DFT results

Formula  Space group  Functional  Result
SrBNCl2  R3m  r2SCAN+rVV10  heat of formation -2.3 eV atom⁻¹
Ba₂ZnF₆  I4/mmm  r²SCAN  crystal density 5.56 g/cm³; ΔE vs. competing phases 4 meV atom⁻¹; cohesive energy (E_coh) 4.87 eV atom⁻¹